Calculated properties

The H interstitial in theta-Al₂O₃ (C2/m) (charge 0, spin 1/2, about Cs symmetry, nucleus: Al with 6 O at 1.85 to 2.01 Å, 4.01 Å from the atom with the most spin, mean of 2 alike) was studied in r2SCAN on HSE06 geometries (remark: this charge is never the stable one; the isotropic part lacks core polarization), where its isotropic ²⁷Al hyperfine coupling a equals 18.0 MHz and its axial ²⁷Al hyperfine coupling b (A∥ = a + 2b) equals 1.34 MHz. a single gas-phase pair of neutral He and Xe atoms (lowest-energy spin-unrestricted solution found) was studied in scalar-relativistic r2SCAN, where its expectation value of S² (0.8 Å apart) equals 0.00, its expectation value of S² (0.9 Å apart) equals 0.00, its expectation value of S² (1 Å apart) equals 0.00, its expectation value of S² (1.1 Å apart) equals 0.00, its expectation value of S² (1.2 Å apart) equals 0.00 and its expectation value of S² (1.3 Å apart) equals 0.00. Within RPBE on r2SCAN geometries, interstitial Ru in TaN (P-6m2) (remark: not checked against measurements) is found to have a solution energy (against bulk Ru) of 10.79 eV. V_B in c-BAs (BTE-RTA, T = 300 K, q = -3, n_def = 1e20 cm⁻³, carrier-phonon scattering not included) was studied in HSE06 (partly with r2SCAN force constants) + T-matrix and Boltzmann transport (remark: the same calculation in r2SCAN missed its lab check on dopants that give free carriers; from a small supercell, whose images affect the defect strongly; a lower structure may have been missed; this charge state may not be the stable one), where its phonon frequency (below which 50% of the heat is carried) equals 1.9 THz and its phonon mean free path (below which 50% of the heat is carried) equals 760 nm. a single gas-phase pair of neutral Se and W atoms (energies in the center-of-mass system, collision at zero impact parameter, lowest state found) was studied in scalar-relativistic MP2 (remark: not checked against measurements; lacks spin-orbit coupling, which matters here), where its distance of closest approach (at 1 eV) equals 1.746 Å, its distance of closest approach (at 3 eV) equals 1.694 Å, its distance of closest approach (at 10 eV) equals 1.574 Å, its distance of closest approach (at 30 eV) equals 1.397 Å, its distance of closest approach (at 100 eV) equals 1.144 Å and its distance of closest approach (at 300 eV) equals 0.905 Å. Cu incorporated on the Ti sublattice in anatase (TiO₂) (charge +1, spin 2, about Cs symmetry, nucleus: O with 1 Cu at 1.97 Å and 2 Ti at 2.09 to 2.28 Å, 1.97 Å from the atom with the most spin) was studied in r2SCAN on HSE06 geometries (remark: a lower, rearranged state exists; in a test radical the isotropic part was over 25% off the all-electron value), where its isotropic ¹⁷O hyperfine coupling a equals -38.6 MHz and its axial ¹⁷O hyperfine coupling b (A∥ = a + 2b) equals -28.9 MHz. Br⁻ formation from gaseous SnH₃Br by electron-induced ion-pair dissociation, leaving SnH₃⁺ was studied in CCSD(T)//ωB97X-D3(BJ) (remark: not checked against measurements), where its thermochemical threshold energy at 0 K equals 7.73 eV. the gas-phase reaction ZnClI → ZnCl + I was studied in r2SCAN-D4//PBE0-D3(BJ), where its bond dissociation enthalpy at 298 K equals 309.9 kJ/mol. The [3-31]-oriented step edge on the (110) face of MoSi₂ (C11b structure, unreconstructed, one layer high, from the vicinal (2 1 -3) surface with terraces 3.4 Å wide) was studied in PBEsol (remark: such dipoles came out smaller than the few measured ones), where its step dipole moment per period (positive if it lowers the work function) equals 0.008 D. Within LC-ωPBE + transition-state theory with a kT/h prefactor, an N dangling bond (backed by two Si) near the interface of nitrided SiO2 on Si(110) (0.3 Å into the amorphous SiO2 from interface 2, total charge 0, reaction: N• + H2 → N-H + H) (remark: one path at one site in one model; the released atom ends up bonded, not free; not checked against measurements) is found to have a log10 of the zero-point-corrected forward rate per second (at 125 °C) of 7.3, a log10 of the zero-point-corrected forward rate per second (at 400 °C) of 9.8, a log10 of the zero-point-corrected reverse rate per second (at 125 °C) of -6.0 and a log10 of the zero-point-corrected reverse rate per second (at 400 °C) of 2.0. Within r2SCAN+rVV10, Mg-Ti co-doped wurtzite AlN with 8.33% Mg and 8.33% Ti on the cation sites ((0001) layer biaxially strained by 0%, one Al₄₀Mg₄Ti₄N₄₈ quasirandom cell, no configurational averaging) (remark: not checked against measurements) is found to have a longitudinal sound speed along c at open circuit of 10.24 km/s. Within PBEsol, HfCu2P2 (P-3m1) (r2SCAN structure) is found to have a product ρλ of resistivity and mean free path (constant mean free path, along a) of 43.3 ×10⁻¹⁶ Ω m², a product ρλ of resistivity and mean free path (constant mean free path, along c) of 30.9 ×10⁻¹⁶ Ω m² and a product ρλ of resistivity and mean free path (constant mean free path, from the conductivity's mean over directions) of 38.2 ×10⁻¹⁶ Ω m². Within r2SCAN+rVV10//rev-vdW-DF2, the H-transfer step from adsorbed CHCHCHCHCHCH to the Rh(111) surface, CHCHCHCHCHCH* → CHCHCHCHCHC* + H* (remark: the same calculation in rev-vdW-DF2 missed its lab check; the slab's lower magnetic state isn't used) is found to have an activation barrier from the adsorbed reactant of 0.33 eV. MoCl5 adsorbed on a full inhibitor layer of (dimethylamino)trimethylsilane (bound by SiMe3(NMe2) + H* → SiC3H9* + C2H7N; 2.5 per nm²) on disordered RuO2 layer on Ru(0001), with 3.8 OH per nm² (a model of ruthenium's native oxide) (1.57 nm² cell, gas at 10 Pa) was studied in transition-state theory on optB88-vdW//r2SCAN+rVV10 (remark: not checked against measurements; its electronic state is in doubt; one patch of a glass that a learned potential made; with estimated vibrations), where its log10 of the equilibrium fractional coverage by the intact molecule, ignoring reactions (400 °C) equals -7.7. Within ωB97M-V/SMD//B3LYP-D4, the first transition state in the aqueous cleavage of the Si-Si bond of SiH3-SiH3 (a cluster model of silicon) by water (helped by ethylenediamine) (3 further explicit waters, etchant at 1 mol/L, associative path; at this point: Si-O forms and H transfer) is found to have a Si-Si Wiberg bond order (bond to the leaving group) of 0.99, an intrinsic atomic orbital charge on the central Si of 0.46 e, an intrinsic atomic orbital charge on the leaving Si of 0.36 e and a Si-O Wiberg bond order (forming bond) of 0.19. Er on Si's site in zinc-blende GeSi (F-43m) (ordered model, charge +1, Er relaxed off the site, no free-carrier scattering, 1e20 defects/cm³) was studied in HSE06 (partly with r2SCAN force constants) + T-matrix and Boltzmann transport (remark: the same calculation in r2SCAN missed its lab check on dopants that give free carriers; rough, as its electronic state depends on the k-points; the real, disordered material conducts heat much less well), where its mean phonon-defect scattering rate from the force-constant change alone (0.5 THz) equals 0.077 ns⁻¹, its mean phonon-defect scattering rate from the force-constant change alone (1 THz) equals 1.4 ns⁻¹, its mean phonon-defect scattering rate from the force-constant change alone (1.5 THz) equals 62 ns⁻¹, its mean phonon-defect scattering rate from the force-constant change alone (2 THz) equals 110 ns⁻¹, its mean phonon-defect scattering rate from the force-constant change alone (3 THz) equals 150 ns⁻¹ and its mean phonon-defect scattering rate from the force-constant change alone (4 THz) equals 110 ns⁻¹. The close-packed B-type step (triangular microfacet) on the (111) surface of CoSi₂ (fluorite structure, unreconstructed, full Si-Co-Si trilayer termination, single-layer step on vicinal (331), terrace width 7.6 Å, second most stable edge in PBEsol at midpoint chemical potentials, lowest-coordinated edge atom 4-fold Si, 1 excess Si per period relative to bulk and terraces, for the 9-fold coordinated Si atom (2.76 Å cutoff)) was studied in PBEsol, where its outward displacement from the bulk site (normal to the vicinal surface) equals 0.17 Å and its mean change in its bond lengths from the bulk equals 1.0 %. Within r2SCAN ΔSCF on r2SCAN+rVV10 geometries, a C atom (bonded to 3 F and C; one of 2 alike) of intact adsorbed hexafluoroacetylacetone (enol) on Mo(110) surface with a 1/2 ML (2×1) oxygen overlayer in threefold sites (surface coverage 0.89 nm⁻²) (remark: not checked against measurements; at best metastable, as a reacted form is lower) is found to have a core-level C 1s binding-energy shift (relative to C bonded to 3 F and C in gaseous Hhfac, 1.34, 1.34, 1.34 and 1.52 Å from its heavy neighbours, after adding the adsorbate-free surface's work function) of -2.33 eV, an initial-state part of the C 1s shift (relative to C bonded to 3 F and C in gaseous Hhfac, 1.34, 1.34, 1.34 and 1.52 Å from its heavy neighbours, after adding the adsorbate-free surface's work function) of -0.19 eV and a final-state (screening) part of the C 1s shift (relative to C bonded to 3 F and C in gaseous Hhfac, 1.34, 1.34, 1.34 and 1.52 Å from its heavy neighbours, after adding the adsorbate-free surface's work function) of -2.14 eV. ZrO₂ in the tetragonal P42/nmc structure with Y replacing 6.25% of the cations, charge-balanced by vacancies on 1.56% of the O sites (on a (111) polar-phase template at +2% epitaxial strain, in its own energetically favored orientation, one Zr₃₀Y₂O₆₃ quasirandom configuration) was studied in PBEsol (remark: not checked against measurements; the tetragonal cell is distorted, and is tetragonal only on average), where its mean optical permittivity equals 5.41. one Re atom on free-standing pristine monolayer 1H-MoTe2 was studied in rev-vdW-DF2 on r2SCAN+rVV10 geometries (remark: the same calculation in r2SCAN+rVV10 missed its lab check; a second code binds it more weakly), where its binding energy (at its deepest site, against the free atom, positive if bound) equals 5.17 eV and its energy relative to the free atom (at the transition state for passing through) equals -1.53 eV. Within HSE06 on r2SCAN geometries, the 96 O atoms in amorphous Ga-Zn oxide (Ga:Zn = 2:1) (defect-free, quenched sample 2) (remark: such values missed their lab check; a learned potential made the glass) is found to have a mean size of the quadrupole coupling C_Q of ¹⁷O (over all) of 4.92 MHz, a mean size of the quadrupole coupling C_Q of ¹⁷O (over the 76 bonded to 3 metals) of 5.27 MHz and a mean size of the quadrupole coupling C_Q of ¹⁷O (over the 18 bonded to 4 metals) of 3.45 MHz. V_Ga in ZnInGaO₄ (R3m) (modeled as ordered, q = -3 defects at 1E20/cm³, no phonon scattering by electrons or holes) was studied in r2SCAN + T-matrix and Boltzmann transport (remark: this method missed its lab check on dopants that give free carriers; the defect's scattering is probably a little low; the real, disordered material conducts heat much less well; a lower structure may have been missed; this charge state may not be the stable one), where its mean phonon-defect scattering rate (0.5 THz) equals 0.12 ns⁻¹, its mean phonon-defect scattering rate (1 THz) equals 1.8 ns⁻¹, its mean phonon-defect scattering rate (1.5 THz) equals 10 ns⁻¹, its mean phonon-defect scattering rate (2 THz) equals 71 ns⁻¹, its mean phonon-defect scattering rate (3 THz) equals 81 ns⁻¹ and its mean phonon-defect scattering rate (4 THz) equals 98 ns⁻¹. Within r2SCAN+rVV10//rev-vdW-DF2, Ti(CH3C(CH2)CH3)(N(CH3)2)2Cl adsorbed on Al-terminated Al3Ti(110) (remark: the same calculation in rev-vdW-DF2 missed its lab check) is found to have a formation energy (against Ti(s), CH4(g), NH3(g), HCl(g) and H2(g)) of 3.16 eV. Within PBE0-D3(BJ)/SMD//B3LYP-D4, the aqueous cleavage of the Ge-H bond of Ge(SiH3)(OH)2-H (a cluster model of SiGe) by water (3 further explicit waters, in pure water, associative path) (remark: this method missed its lab check; in ωB97M-V/SMD it lies below a neighboring minimum, so is no barrier from that side) is found to have a Gibbs energy of the first transition state relative to the separated reactants (Ge-O forms and 2 H transfers, 25 °C) of 85.6 kJ/mol. The etch step (*O)2SiF2 + CF2(g) → (*O)SiF2-CF2-*O (CF2 inserting into the Si-O back bond) on α-quartz SiO2(0001) with 9.7 geminal silanols per nm² (1.44 nm² cell) was studied in r2SCAN+rVV10, where its highest occupied level of the slab (before the step, relative to vacuum) equals -8.17 eV, its lowest unoccupied level of the slab (before the step, relative to vacuum) equals -1.95 eV and its change in the cell's outward dipole (at the transition state, from the surface before the step) equals 0.06 e Å. Within DD-r2SCAN, the H interstitial in hexagonal GaN (lowest-energy structure taken separately for each charge) (remark: not checked against measurements) is found to have a relaxation volume (charge +1, Fermi level at the valence band top) of 6.7 Å³, a relaxation volume (charge +1, Fermi level at the conduction band bottom) of 12.8 Å³, a slope of the formation energy with tensile biaxial strain in the (001) plane (charge +1, Fermi level at the valence band top) of -121 meV/% and a slope of the formation energy with tensile strain under uniaxial stress along [100] (charge +1, Fermi level at the valence band top) of -41 meV/%. the reactant complex of the gas-phase reaction Al(CH3CH(CH3)O)(CH3)2 + Si(NH2)4 → Al(NHSi(NH2)3)(CH3CH(CH3)O)(CH3) + CH4 (singlet; second reactant: a molecular model of an amino group; surface modeled: silicon nitride) was studied in ωB97X-D3(BJ), where its Al-C distance (bond that the reaction breaks) equals 1.97 Å, its Al-C Mayer bond order (bond that the reaction breaks) equals 1.11, its H-N distance (bond that the reaction breaks) equals 1.02 Å, its H-N Mayer bond order (bond that the reaction breaks) equals 0.91, its Al-N distance (bond that the reaction forms) equals 2.05 Å and its Al-N Mayer bond order (bond that the reaction forms) equals 0.55. Within RPBE on r2SCAN geometries, Fe incorporated on the Cu sublattice in CuAl₂ (I4/mcm) is found to have a magnetic moment of Fe of 0.0 μB. an unsupported 8-cation-layer (100) slab cleaved from ferroelectric o-Hf₀.₅Zr₀.₅O₂ (Pca21) (Ps along c, interleaved Hf and Zr atomic layers, double-sided H₂O adsorption, 2 per side per 26 Å² cell) was studied in r2SCAN+rVV10 (remark: not checked against measurements), where its change from the bulk in the spacing between cation layers 1 and 2 (counted from the polarization's positive face) equals 0.9 %, its change from the bulk in the spacing between cation layers 2 and 3 (counted from the polarization's positive face) equals 0.1 %, its change from the bulk in the spacing between cation layers 3 and 4 (counted from the polarization's positive face) equals 0.1 %, its change from the bulk in the spacing between cation layers 4 and 5 (counted from the polarization's positive face) equals 0.0 %, its change from the bulk in the spacing between cation layers 5 and 6 (counted from the polarization's positive face) equals 0.1 % and its change from the bulk in the spacing between cation layers 6 and 7 (counted from the polarization's positive face) equals 0.2 %. Within r²SCAN, wurtzite GaN doped with 50% In on the cation sites (σ = 0, single SQS configuration, Ga₂₄In₂₄N₄₈) (remark: the same calculation in r2SCAN+rVV10 missed its lab check) is found to have an optical permittivity perpendicular to c of 6.66 and an optical permittivity along c of 6.86. Within r2SCAN-D4//ωB97X-D3(BJ), the gas-phase dissociation TaCl5(thf) → TaCl4(thf) + Cl (thf: tetrahydrofuran) (remark: not checked against measurements) is found to have a bond dissociation energy at 0 K of 3.88 eV. gaseous Hf(NCO)3⁺ (singlet, cation of: tris(isocyanato)hafnium) was studied in ωB97X-D3(BJ), where its Hirshfeld charge on the Hf atom equals 1.31 e and its Hirshfeld charge on each isocyanato ligand equals -0.10 e.